{"formula": "cadmium mercury zinc selenide CdHgZn2Se4", "sg": "No. 111", "case": "under +3% shear between [110] and [001]", "xc": "DFT (r2SCAN)", "energy relative to the unstrained cell [meV/atom]": 2.055, "shear stress [GPa]": 0.853}
{"formula": "ordered W0.5Mo0.5O3", "sg": "No. 160", "case": "uniaxial [0001] strain of +1%", "xc": "DFT (r2SCAN)", "energy relative to the unstrained cell [meV/atom]": 0.649, "uniaxial stress, positive in tension [GPa]": 1.481}